Calculated properties

[r²SCAN] tetragonal Au₄Ag₄As in I4/mmm, #139: volume = 17.6 Å³/atom
[r2SCAN+rVV10] rhombohedral Zn₁₃La₂Ba₂ in R3̄m, #166: volume = 20.5 Å³/atom